Compound & Space group & System & Functional & Result \\
\hline
tetragonal NiCo$_2$FeSe$_4$ (nickel cobalt iron selenide) & #82 & transition: Curie & PBE linear response & Curie-Weiss temperature by linear response -605 K; magnon bandwidth by linear response 152 meV; spin-wave stiffness by linear response 3730 meV Å² \\
orthorhombic intermetallic LaRhZn$_2$ & #62 & - & DFT (r2SCAN) & bulk modulus 86 GPa \\
Mg2C & Fm-3m & - & DFT (r2SCAN) & net magnetic moment 0.00 μB per atom \\
cubic intermetallic LiMgSn & #216 & - & DFT (PBE) & volume 25.3 Å³ per atom \\